Calculated properties

Formula; Symmetry; Case; Functional; Remark; Result
reaction Ti(N(CH3)2)2Cl2* + H* → Ti(N(CH3)2)2Cl* + HCl* on Al-terminated γ-TiAl(110) precovered with 6.6 H per nm²; -; 1.37 nm² surface supercell; r²SCAN+rVV10//rev-vdW-DF2; "the same calculation in rev-vdW-DF2 missed its lab check on clean surfaces' barriers; the layer has a lower arrangement that the search missed; the layer rearranges into a lower form than its reference; only an estimate, as no saddle converged; the slab's lower magnetic state isn't used"; energy of the transition state less that on the clean surface, both relative to the gas -0.38 eV
pristine (001) facet of m-HfO2; -; "F atom (in BF2; bonded to B, and to Hf of the surface) of reacted BF3 (split into BF2 (on Hf and O) and F (on Hf)), areal coverage of 0.95 per square nanometer"; PBEsol ΔSCF on r²SCAN+rVV10 geometries; "its lab check passed, but had no case like this; the surface is metastable, as it has a lower form; other products may be lower"; core-level F 1s binding energy (from the vacuum level of the adsorbate-free surface, calibrated to one measured line) 692.00 eV
BZO (BaZrO3); Pm-3m; cubic perovskite, ideal tensile test along [100], cell free to relax under zero stress in the other components; r2SCAN meta-GGA; past the first instability in r2SCAN; "true tensile stress (at 5% tensile strain) 11.0 GPa; true tensile stress (at 7.5% tensile strain) 14.7 GPa; true tensile stress (at 10% tensile strain) 17.3 GPa; true tensile stress (at 12.5% tensile strain) 19.3 GPa; true tensile stress (at 15% tensile strain) 20.6 GPa; true tensile stress (at 17.5% tensile strain) 21.4 GPa"
HfS2 (P-3m1) with P on 5.56% of the S sites (1.7×10²¹ cm⁻³); -; neutral dopants periodically arranged in the layered bulk, cell fixed to the undoped r2SCAN+rVV10 one, spin-orbit interaction omitted; TASK on r²SCAN+rVV10 geometries; not checked against measurements; "Fermi level below the valence band edge (undoped host with as many holes in rigid bands) 0.255 eV; density of states at the Fermi level (undoped host with as many holes in rigid bands) 1e+22 per eV per cm³"
pristine Cu2O (111) facet; -; C atom (bonded to 2 H, O and C) of intact adsorbed EtOH, areal coverage of 0.81 per square nanometer; HSE06 ΔSCF on r²SCAN+rVV10 geometries; "not checked against measurements; another termination may be more stable; the surface is metastable, as it has a lower form; includes a rearrangement of the slab; less sure, as electrons probably drifted into a level that the hole pulls down"; core-level C 1s binding-energy shift (relative to C bonded to 2 H, O and C in gaseous EtOH) -0.13 eV
a-In-Ga-O (cation ratio In:Ga = 1:5); -; "O atom (bonded to 1 In and 2 Ga; 3.22 Å from the defect) at an O vacancy holding one H (charge +1; as H on metal; the missing O was bonded to 1 In and 2 Ga; nearest metals Ga at 1.6 Å, Ga at 2.0 Å, In at 2.5 Å, Ga at 3.3 Å and Ga at 3.6 Å)"; r2SCAN meta-GGA; "such values missed their lab check; a learned potential made the glass"; "quadrupole coupling C_Q of ¹⁷O 5.04 MHz; field-gradient asymmetry η 0.23"
bixbyite In2O3; Ia-3; F on O's site next to Zn on In's site, charge +1, spin 1/2, on the In site with 6 O at a mean 2.19 Å, about C1 symmetry, nucleus: In with 6 O at 2.12 to 2.26 Å, 3.86 Å from the atom with the most spin; r²SCAN on HSE06 geometries; the isotropic part lacks core polarization; "isotropic ¹¹⁵In hyperfine coupling a -64.5 MHz; axial ¹¹⁵In hyperfine coupling b (A∥ = a + 2b) -0.53 MHz"
wurtzite zinc(II) oxide; P6_3mc; complex of an O vacancy and a substitutional In impurity at the Zn site, M_tot = 0 μ_B at q = +3, M_tot = 1 μ_B at q = +2, metastable state at q = +3; r2SCAN meta-GGA; "one charge is never the lowest (negative U); the pair isn't bound at some charges; one charge would lose its carrier to a band; such values missed their lab check"; emission width at 0 K (electron capture at charge +3) 0.35 eV
fluorinated bixbyite Y2O3(111) at a bridging F coverage of 3.1 nm⁻²; -; "C atom (in C5H7O2; bonded to H and 2 C) of reacted acetylacetone (enol) (split into C5H7O2 (on Y) and H (on O)), areal coverage of 0.52 per square nanometer"; r²SCAN+rVV10; other products may be lower; "bond length C-H 1.08 Å; shortest bond length C-C 1.39 Å; longest bond length C-C 1.41 Å; height above the adsorbate-free surface's top heavy atom 2.1 Å"
Hf(NH3)Cl* → HfCl* + NH3* on Hf/N-terminated HfN(100); -; -; harmonic transition-state theory on rev-vdW-DF2; "this method missed its lab check on barriers; the saddle is mainly another motion than the bond's breaking"; "log10 of the forward rate constant in s⁻¹ (200 °C) 6.7; log10 of the forward rate constant in s⁻¹ (300 °C) 7.7; log10 of the forward rate constant in s⁻¹ (400 °C) 8.4; log10 of the backward rate constant in s⁻¹ (300 °C, per site at unit coverages) 8.8"
a shorted capacitor of polar (Pca21) Hf0.5Zr0.5O2 (001) between Ni(001) electrodes; -; 6 cation planes thick, ordered alloy, fcc Ni strained to fit the film, abrupt single-domain model, polarization counted from cubic fluorite; r²SCAN+rVV10; "not checked against measurements; rough, as the film has no bulk-like middle"; "out-of-plane zero-field polarization of the structure in the film's middle (counted from cubic fluorite) 59.8 μC/cm²; out-of-plane strain in the film's middle (relative to the bulk at the same in-plane lattice) -0.7 %"
amorphous In-Ga-Zn oxide (In:Ga:Zn = 1:1:2); -; nearest metal to an H on metal at interstitial H (charge -1); r²SCAN ΔSCF; "not checked against measurements; a learned potential made the glass; some sites include a lasting rearrangement of the glass; most sites probably have a lower form"; "scatter (1σ) of the core-level Ga 2p binding-energy shift (over 9 sites where that is Ga) 0.16 eV; scatter (1σ) of the core-level Zn 2p binding-energy shift (over 22 sites where that is Zn) 0.28 eV"
C vacancy near the interface of SiO2 on the (1-100) face of 4H-SiC; -; on the 4H-SiC side, 2.0 Å from interface 1, site with 4 Si nearest neighbors; HSE06 hybrid DFT; "one site in one model; this method missed its lab check"; effective correlation energy U (charge -1) -0.01 eV
IGZO (ZnInGaO4); R3m; F interstitial defect, Δμi = 0 for all elements, relative to the elemental phases; HSE06 hybrid DFT; "a lower state may be missing; not checked against measurements"; formation energy with Fermi level at valence band top (charge +1) -0.02 eV
HCOOH* → HCO* + OH* on PF3-precovered Mo(110) (3.6 PF3/nm²); -; 1.12 nm² surface supercell; r²SCAN+rVV10//rev-vdW-DF2; not checked against measurements; reaction energy (each species adsorbed separately) -1.55 eV
the reaction CH2C(O)CHC(CH)O* → CH2C(O)CHC(C)O* + H* on Rh(100); -; -; rev-vdW-DF2; not checked against measurements; reaction energy (each species adsorbed separately) -0.04 eV
(110)Si/SiO2 structure; -; "interstitial H (charge -1; 1.1 Å into the amorphous SiO2 from the interface; nearest its centre are H at 0.0 Å, Si at 1.5 Å and O at 2.4 Å) in a stack"; PBEsol on HSE06 geometries; "atoms' shifts narrowly missed their lab check; one small model of the interface"; "initial-state Si 2p binding-energy shift caused by the defect (one atom 1.5 Å from the defect's centre) -0.75 eV; initial-state O 1s binding-energy shift caused by the defect (one atom 2.4 Å from the defect's centre) -0.53 eV; initial-state O 1s binding-energy shift caused by the defect (mean over 2 atoms 2.9 Å from the defect's centre) -0.43 eV; initial-state Si 2p binding-energy shift caused by the defect (one atom 2.9 Å from the defect's centre, the lower in value of 2 sorts there) -0.52 eV; initial-state Si 2p binding-energy shift caused by the defect (one atom 2.9 Å from the defect's centre, the higher in value of 2 sorts there) -0.43 eV; initial-state O 1s binding-energy shift caused by the defect (one atom 3.1 Å from the defect's centre) -0.16 eV"
solution-phase equilibrium [Co(C2HO4)(H2O)5]²⁺ ⇌ [Co(C2O4)(H2O)4]⁺ + H⁺ + H2O (solvent: water); -; ligand, in any protonation state: oxalate; ωB97M-V/C-PCM//B3LYP-D4 with no outer waters and a literature proton hydration energy; the same calculation in ωB97M-V/SMD missed its lab check; pKa at 25 °C -16.4
pre-reaction complex of the gas-phase protolysis MoF5 + N2H4 → Mo(NH2NH)F4 + HF; -; doublet spin state; ωB97X-D3(BJ); -; "H-F distance (bond that the reaction forms) 2.38 Å; H-F Mayer bond order (bond that the reaction forms) 0.00"
outward O diffusion at Al3Ta(110) (Al-terminated); -; 4.3 oxygen adatoms per square nanometer (3 per cell), all left on the surface but the most weakly bound, which reaches its best buried site no deeper than 2.15 Å from its best site 2.15 to 5 Å down; BEEF-vdW on rescaled rev-vdW-DF2 geometries; "not checked against measurements; not the effective barrier, as the route passes a lower minimum that would trap the atom"; energy of the saddle point relative to the starting site (without zero-point energy) 0.36 eV
O-site Cl in amorphous Ga-Zn mixed oxide ([Ga]:[Zn] = 1:5); -; O site with Ga–O = 1.84 Å and Zn–O = 1.96, 2.06, 2.15 Å before defect formation; HSE06 hybrid DFT; "a learned potential made the glass; not checked against measurements; one site in one model"; Fermi level, counted upwards from the conduction band minimum, at which the ion takes two electrons and parts into a neutral O vacancy and a distant ion (charge +1) -0.18 eV
clean GaN(10-10) slab; -; "etch step *GaCl + Cl2(g) → *GaCl-Cl + Cl (on 1 N), where Cl is shared with Ga (Cl2 splitting its Cl-Cl bond; once the site has reacted with 1 Cl2), surface unit cell of 0.99 nm²"; rev-vdW-DF2//r²SCAN+rVV10; not checked against measurements; adsorption energy before reaction (negative if bound) -0.75 eV
loss of one H atom from adsorbed N2H4 to the Ru(0001) surface, leaving NH2NH* and H*, at a C2H5 precoverage of 5.9 per nm²; -; 1.02 nm² surface supercell; harmonic transition-state theory on rev-vdW-DF2; "this method missed its lab check on clean surfaces' barriers; any barrier to entering the layer is left out"; log10 of the reaction probability per collision from the gas (300 °C, if the layer doesn't block it) -3.7
zinc-blende InP; F-43m; interstitial In, in its lowest form at each charge; HSE06 hybrid DFT; -; "change in formation energy at a hydrostatic volume change of -1.5% (charge +1, Fermi level at the valence band top) 211 meV; change in formation energy at a hydrostatic volume change of +1.5% (charge +1, Fermi level at the valence band top) -203 meV; change in formation energy at -2% biaxial strain in the (001) plane (charge +1, Fermi level at the valence band top) 324 meV; change in formation energy at +2% biaxial strain in the (001) plane (charge +1, Fermi level at the valence band top) -136 meV; change in formation energy at -1% strain under uniaxial stress along [110] (charge +1, Fermi level at the valence band top) 112 meV; change in formation energy at +1% strain under uniaxial stress along [110] (charge +1, Fermi level at the valence band top) -34 meV"